When S replacing O (S_O) in monoclinic zirconium dioxide (charge +2, on the O site with 3 Zr at 2.05 to 2.16 Å, atom: Zr with 6 O at 2.04 to 2.28 Å and 1 S at 2.52 Å, 2.3 Å from the defect) is calculated with r2SCAN ΔSCF (remark: such values missed their lab check, which had only other elements), the core-level Zr 3d binding-energy shift (relative to the perfect crystal) is 0.23 eV, the initial-state part of the Zr 3d shift (relative to the perfect crystal) is 0.42 eV and the final-state (screening) part of the Zr 3d shift (relative to the perfect crystal) is -0.19 eV.
We ran HSE06 ΔSCF on a Zr atom (bonded to 7 O at 2.03 to 2.50 Å; 3.0 Å from the defect's centre; 3.6 Å into the orthorhombic Hf0.5Zr0.5O2 from the interface) at interstitial H (charge +1; 4.0 Å into the orthorhombic Hf0.5Zr0.5O2 from the interface) in a stack of amorphous SiO2 with an orthorhombic Hf0.5Zr0.5O2(100) overlayer (remark: atoms' shifts narrowly missed their lab check; one small model of the interface; the alloy is an ordered stand-in) and found that its core-level Zr 3d binding-energy shift (relative to the mean line inside the orthorhombic Hf0.5Zr0.5O2 without the defect) is 0.08 eV.